Simulation summary

## gaseous CoBr(CO)3⁺, doublet, cation of: bromotricarbonylcobalt
ωB97X-D3(BJ) results
remark: a ground state's spin is unsure
largest C-Co-C angle: 167 degrees